Q: What does transition-state theory on rev-vdW-DF2//r2SCAN+rVV10 (no better than guessing on published processes) give for the initial uptake of (benzene)(1,3-cyclohexadiene)ruthenium after the inhibitor (dimethylamino)trimethylsilane (100 Pa; a layer with a one-molecule gap in each cell wherever it stays) on clean (0001) surface of ruthenium in comparison with amorphous SiO₂ bearing 4.1 OH per square nanometer (precursor at 10 Pa) (remark: this method missed its lab check on sticking probabilities; first steps on ideal surfaces, not a film's selectivity; one patch of a glass that a learned potential made; the limits are for a further step that takes 1 s or no time; the slab has a lower form; this approach missed its lab check on selectivity; uptake on Ru(0001) may be too high; uptake on SiO2 is rough)?
A: The lower bound on the base-10 logarithm of the uptake rate on Ru(0001) relative to SiO₂ at 150 °C is 16.1, the lower bound on the base-10 logarithm of the uptake rate on Ru(0001) relative to SiO₂ at 250 °C is 14.1, the maximum log10 ratio of uptake rates, Ru(0001) over SiO₂, at 150 °C (upper bound) is 22.7 and the maximum log10 ratio of uptake rates, Ru(0001) over SiO₂, at 250 °C (upper bound) is 22.0.